At the r2SCAN+D3(BJ)-ATM level, a freestanding sheet of TiPBr (P3m1) (1-layer) (remark: doubtful) shows an IP of 5.8 eV.